DFT results

- 4H-SiC (space group P6$_3$mc), Mg–O complex (Mg$_{Si}$–O$_{i}$), 4H polytype, charge +1, spin 1/2, on the quasi-cubic site of Si, about C1 symmetry, nucleus: C with 3 Si at 1.86 to 1.87 Å and 1 Mg at 2.10 Å, with the most spin: DD-PBE0 on HSE06 geometries isotropic ¹³C hyperfine coupling constant 39.9 MHz, dipolar part of the ¹³C hyperfine interaction, (A∥ − A$_{iso}$)/2 46.7 MHz, net unpaired spin inside the atomic Voronoi polyhedron 0.486 electrons
- cubic diamond (C), Mg–vacancy pair (MgC–VC), charge -3, spin 1/2, about Ci symmetry, nucleus: C with 3 C at 1.49 to 1.51 Å and 1 Mg at 2.06 Å, 2.75 Å from the atom with the most spin, mean of 2 alike: PBEsol on HSE06 geometries (remark: not a gapped ground state in this method) isotropic ¹³C hyperfine coupling constant 47.7 MHz, dipolar part of the ¹³C hyperfine interaction, (A∥ − A$_{iso}$)/2 15.4 MHz, net unpaired spin inside the atomic Voronoi polyhedron 0.137 electrons